Simulation summary

The (100) face of ScCo4Sn2Ge4 (I-42m, #121) (9.7 Å slab) was studied in LDA, where its density of electronic states g(E) within roughly 0.2 eV on either side of the Fermi level equals 0.653 states/eV per atom.

Within HSE06, the (001) surface of Ti6CO2 (Pnnm) (4.4 Å film) is found to have a density of electronic states g(E) within roughly 0.2 eV on either side of the Fermi level of 0.473 states/eV per atom.

Within HSE06, Co2Cu2Al (I4/mmm, #139) (remark: doubtful: the run may have ended in a false, metastable or unconverged electronic or spin state) is found to have a density of electronic states g(E) within roughly 0.2 eV on either side of the Fermi level of 0.386 states/eV per atom, a spin polarization near the Fermi level of -39.91 % and a largest local magnetic moment (spin contribution) of 1.648 Bohr magnetons.

Within SOGGA, the (010) face of TaW3 (Immm, #71) (9.0 Å slab) is found to have a density of electronic states g(E) within roughly 0.2 eV on either side of the Fermi level of 0.692 states/eV per atom.

SrY4Se5 (C2/m, #12) was studied in HSEsol, where its density of electronic states g(E) within roughly 0.2 eV on either side of the Fermi level equals 0.338 states/eV per atom.

Within MS0, In5PAs4 (I4/mmm) is found to have a density of electronic states g(E) within roughly 0.2 eV on either side of the Fermi level of 0.515 states/eV per atom.

Rh3Sn4 (R-3m, #166) was studied in PBEsol, where its density of electronic states g(E) within roughly 0.2 eV on either side of the Fermi level equals 0.439 states/eV per atom, its Voigt–Reuss–Hill shear modulus equals 43.16 GPa, its modulus of elasticity (Hill average) equals 116.7 GPa, its elastic constant C11 equals 168.9 GPa, its elastic constant C12 equals 122.3 GPa and its elastic constant C13 equals 102.7 GPa.

The (100) surface of ZrVSb (I4/mmm) (8.0 Å film) was studied in BLYP, where its density of electronic states g(E) within roughly 0.2 eV on either side of the Fermi level equals 0.803 states/eV per atom.

Within r2SCAN-L, the (100) surface of Rh3BSn (I4/mcm) (11.4 Å film) is found to have a density of electronic states g(E) within roughly 0.2 eV on either side of the Fermi level of 0.427 states/eV per atom.

The (11-20) face of Ta2Nb2CN (P3m1, #156) (6.2 Å slab) was studied in r2SCAN+rVV10, where its density of electronic states g(E) within roughly 0.2 eV on either side of the Fermi level equals 0.664 states/eV per atom.

Within PBEsol, the (010) face of SrPdNiGa5 (Imm2, #44) (17.8 Å slab) is found to have a density of electronic states g(E) within roughly 0.2 eV on either side of the Fermi level of 0.413 states/eV per atom.

Within r2SCAN+SOC, the (0001) face of Nb4W3 (R-3m, #166) (13.0 Å slab) is found to have a density of electronic states g(E) within roughly 0.2 eV on either side of the Fermi level of 0.785 states/eV per atom.

Within HSE06, a (0001) film of Al (about 14 Å thick, with In for the outermost Al) (remark: doubtful) is found to have a density of electronic states g(E) within roughly 0.2 eV on either side of the Fermi level of 0.363 states/eV per atom.

Within PBEsol, a (100) film of Fe4Ni5 (about 11 Å thick ({110} on the underlying cubic axes), with Co for the outermost Fe) is found to have a density of electronic states g(E) within roughly 0.2 eV on either side of the Fermi level of 1.016 states/eV per atom, a spin polarization near the Fermi level of -64.06 % and a largest local magnetic moment (spin contribution) of 2.741 Bohr magnetons.

Within r2SCAN, the (100) face of Pt2Pd3Zn2 (C2/m, #12) (4.4 Å slab) is found to have a density of electronic states g(E) within roughly 0.2 eV on either side of the Fermi level of 0.991 states/eV per atom.

A slab cut parallel to the (110) plane of iron disilicide (FeSi2) (ca. 8 Å thick) was studied in r2SCAN, where its density of electronic states g(E) within roughly 0.2 eV on either side of the Fermi level equals 0.669 states/eV per atom.

Within r2SCAN, a slab cut parallel to the (10-11) plane of SrZn2 (approx. thickness 14 Å, Ba instead of the outermost Sr) is found to have a density of electronic states g(E) within roughly 0.2 eV on either side of the Fermi level of 0.817 states/eV per atom.

Within PBEsol, the (100) face of MnNi5 (Cmmm, #65) (3.5 Å slab) is found to have a density of electronic states g(E) within roughly 0.2 eV on either side of the Fermi level of 1.525 states/eV per atom, a spin polarization near the Fermi level of -68.96 % and a largest local magnetic moment (spin contribution) of 3.756 Bohr magnetons.

Fe2CuAl3 (P4/mmm, #123) was studied in PBEsol, where its density of electronic states g(E) within roughly 0.2 eV on either side of the Fermi level equals 0.810 states/eV per atom, its spin polarization near the Fermi level equals -21.50 %, its Voigt–Reuss–Hill shear modulus equals 94.50 GPa, its modulus of elasticity (Hill average) equals 239.2 GPa, its elastic constant C11 equals 249.0 GPa and its elastic constant C12 equals 142.2 GPa.

Within HISS+SOC, the (100) face of Cu2InSn (Pmmn, #59) (6.1 Å slab) (remark: doubtful) is found to have a density of electronic states g(E) within roughly 0.2 eV on either side of the Fermi level of 0.276 states/eV per atom.

The (110) face of Sc4WRu5 (P4/mmm, #123) (4.4 Å slab) was studied in PBEsol (remark: doubtful), where its density of electronic states g(E) within roughly 0.2 eV on either side of the Fermi level equals 0.728 states/eV per atom.

The (110) face of Ir3Rh2 (I4/mmm, #139) (7.6 Å slab) was studied in PBEsol, where its density of electronic states g(E) within roughly 0.2 eV on either side of the Fermi level equals 1.600 states/eV per atom.

Within r2SCAN, the (100) face of Li2Ta3N5 (C2/m, #12) (9.7 Å slab) is found to have a density of electronic states g(E) within roughly 0.2 eV on either side of the Fermi level of 0.145 states/eV per atom.

The (11-20) face of Ca2NiCu (R3m, #160) (4.0 Å slab) was studied in WC, where its density of electronic states g(E) within roughly 0.2 eV on either side of the Fermi level equals 0.704 states/eV per atom.

Within SG4, the (010) surface of Sr2NiGe2 (C2/m) (8.6 Å film) is found to have a density of electronic states g(E) within roughly 0.2 eV on either side of the Fermi level of 0.588 states/eV per atom.

Within PBEsol, the (11-20) face of WMoCrC3 (P3m1, #156) (4.3 Å slab) is found to have a density of electronic states g(E) within roughly 0.2 eV on either side of the Fermi level of 0.778 states/eV per atom.

The (100) surface of LaTi2Ga4 (I4/mmm) (6.8 Å film) was studied in HSE06, where its density of electronic states g(E) within roughly 0.2 eV on either side of the Fermi level equals 0.877 states/eV per atom.

TiMo2Ga2 (P4/mbm, #127) was studied in r2SCAN-L, where its density of electronic states g(E) within roughly 0.2 eV on either side of the Fermi level equals 0.382 states/eV per atom.

CrB4 (Pnnm) was studied in r2SCAN+rVV10, where its density of electronic states g(E) within roughly 0.2 eV on either side of the Fermi level equals 0.076 states/eV per atom.

Within HSE06, PdAg5 (Cmmm, #65) is found to have a density of electronic states g(E) within roughly 0.2 eV on either side of the Fermi level of 0.214 states/eV per atom.

Within rVV10, V5Ru2 (C2/m, #12) is found to have a density of electronic states g(E) within roughly 0.2 eV on either side of the Fermi level of 0.673 states/eV per atom.

Within PBEsol, the (110) surface of ScZrZn2 (P4/mmm) (4.6 Å film) is found to have a density of electronic states g(E) within roughly 0.2 eV on either side of the Fermi level of 1.463 states/eV per atom.